Simulation summary

Crystal & Case & Theory & Remark & Result \\
\hline
hexagonal wurtzite Al0.67Sc0.33N with a cation-site Ti fraction of 2.08% and an anion-site C fraction of 2.08% & stress-free, one quasi-random Al31Sc16TiCN47 cell, single domain & GGA-PBEsol & not checked against measurements & e33 piezoelectric coefficient 2.81 C/m2; e31 piezoelectric coefficient -0.79 C/m2; e15 piezoelectric coefficient -0.23 C/m2; effective piezoelectric stress coefficient e31,f of a clamped film -2.90 C/m2 \\
La,Ta-codoped polar orthorhombic ZrO2 (Pca2₁) with 12.5% La and 12.5% Ta on the cation sites & stress-free, one quasi-random Zr24La4Ta4O64 cell, single domain, axis 1 the long one and 3 along the polarization as counted from fluorite & r2SCAN+rVV10 & not checked against measurements; the polar phase is strongly distorted; functionals disagree widely & e33 piezoelectric coefficient -2.43 C/m2 \\
Ga,Nb-codoped polar orthorhombic ZrO2 (Pca2₁) with 3.12% Ga and 3.12% Nb on the cation sites & stress-free, one quasi-random Zr30GaNbO64 cell, single domain, axis 1 the long one and 3 along the polarization as counted from fluorite & HSE & not checked against measurements & e33 piezoelectric coefficient -1.58 C/m2; e31 piezoelectric coefficient -2.60 C/m2; e32 piezoelectric coefficient -2.03 C/m2; e15 piezoelectric coefficient -0.43 C/m2; e24 piezoelectric coefficient 0.70 C/m2 \\
wurtzite-structure Al0.67Sc0.33N with 16.7% of its cation sites occupied by Y & (0001) film at +1% biaxial strain, one quasi-random Al24Sc16Y8N48 cell, single domain & r2SCAN+rVV10 & not checked against measurements & e33 piezoelectric coefficient 3.24 C/m2; e31 piezoelectric coefficient -0.81 C/m2; e15 piezoelectric coefficient -0.17 C/m2; effective piezoelectric stress coefficient e31,f of a clamped film -3.44 C/m2 \\